Zr2Ru3CoSi2Ge (space group Amm2, #38) / HSE / E_form -0.66 eV per atom
NiCu6Zn (space group P4/mmm, #123) / HSE (remark: doubtful: it includes the strain energy of another functional's geometry) / E_form -0.01 eV per atom
CaIrFeP2 (space group I-4m2) / r²SCAN / E_form -0.80 eV per atom
LaF3 (space group P63/mmc) / SevenNet-0 (machine-learned potential) / E_form -4.12 eV per atom; vs measured: LaF3 (P-3c1): formation enthalpy = -1700 kJ/mol
ZnInGaSe3Te (space group P1, #1), ordered P1 structure with 50% unlike-atom pairs / PET-OMat-S (machine-learned potential) / E_form -0.55 eV per atom
SnHg4SeTe4 (space group Imm2) / optB88-vdW / E_form -0.15 eV per atom
CdSnBi2 (space group P4/mmm, #123) / LDA (remark: doubtful: it includes the strain energy of another functional's geometry) / E_form 0.11 eV per atom
La2NSeF (space group C2/m) / SG4 (remark: doubtful: it includes the strain energy of another functional's geometry) / E_form -2.38 eV per atom
Al4BN4P (space group R3m, #160) / HSE (remark: doubtful: it includes the strain energy of another functional's geometry) / E_form -0.80 eV per atom
FeNi (space group Pm-3m, #221) / SevenNet-l3i5 (machine-learned potential) / E_form -0.05 eV per atom
Rb2GeBr3Cl2I (space group Cm, #8) / r²SCAN (remark: doubtful: it includes the strain energy of another functional's geometry) / E_form -1.39 eV per atom
TaSn2S6 (space group R-3) / PET-OMat-S (machine-learned potential) (remark: doubtful: it includes the strain energy of another functional's geometry) / E_form -0.56 eV per atom